DFT results

formula & space group & system & method & remark & result \\
\hline
RbMgTlF4 & No. 107 & (001) biaxial strain, ε = -2.4% & PBEsol & without LO-TO splitting & highest-frequency Γ mode without LO–TO splitting 510 cm⁻¹ \\
full-Heusler FeCo2In & - & - & LDA & - & N(E) within ~0.2 eV of E_F 0.404 states/eV per atom; mean magnitude of the group velocity on the Fermi surface 4.838 10⁵ m/s; spin polarisation in the vicinity of the Fermi level 12.09 %; maximum spin magnetic moment on a single atom 2.782 Bohr magnetons \\
Cu2ZrCl6 & No. 148 & - & TM & doubtful & electron effective mass 1.82 m_0 \\
MgMnP & No. 129 & - & PBEsol & - & N(E) within ~0.2 eV of E_F 0.509 states/eV per atom; spin polarisation in the vicinity of the Fermi level -30.61 %; maximum spin magnetic moment on a single atom 1.528 Bohr magnetons \\
RbAlO2 & I-42d & - & r2SCAN & - & static dielectric constant κ 9.0 \\
VRuIr2O8 & Immm & - & SevenNet-0 (machine-learned potential) & - & wavenumber of the lowest-lying optical phonon at the Brillouin zone centre (negative if imaginary) 88.79 cm⁻¹ \\
InGaSSe & P3m1 & +1.5% biaxial strain in the (0001) plane & PET-OMAD-S+D3(BJ) (machine-learned potential) & - & energy relative to the unstrained structure 3.271 meV atom⁻¹; mean biaxial stress (tension positive) 1.465 GPa \\
Al3PAsSb & No. 156 & - & PBEsol & - & polycrystalline shear wave velocity 3.201 km s⁻¹; θ_D from elastic constants 367.5 K \\
Cu3AsSe4 & No. 215 & - & LDA & - & wavenumber of the lowest-lying optical phonon at the Brillouin zone centre (negative if imaginary) 59.26 cm⁻¹ \\
ordered Sc0.75Al0.25N & No. 166 & - & PBEsol on HSE06 bands+SOC & - & mean mobility of electrons over crystal directions at 300 K 688.5 cm²/(V s); electron mobility (⊥ c, 300 K) 712.3 cm²/(V s); 300 K electron mobility along the crystallographic c-axis 640.8 cm²/(V s); mobility of holes in the c direction at 300 K 689.5 cm²/(V s) \\
BaZn2Ni & No. 160 & - & PET-OMat-S (machine-learned potential) & - & mean atomic volume 23.1 Å³ per atom \\
TiCoNiGa & No. 119 & at 4 GPa & PET-OMat-S (machine-learned potential) & without LO-TO splitting & highest-frequency Γ mode without LO–TO splitting 293 cm⁻¹ \\
ordered Ta1.5Nb0.5Re & No. 123 & - & HSE06 & - & wavenumber of the lowest-lying optical phonon at the Brillouin zone centre (negative if imaginary) 91.33 cm⁻¹ \\
CaPdAlSi2 & No. 119 & - & LAK & - & mean atomic volume 17.8 Å³ per atom \\
In2Se & P-3m1 & on the lattice of In2Te & PET-OMAD-S (machine-learned potential) & without LO-TO splitting & highest-frequency Γ mode without LO–TO splitting 102 cm⁻¹ \\
YZrAl4 & No. 216 & - & LDA & - & E_form -0.56 eV per atom \\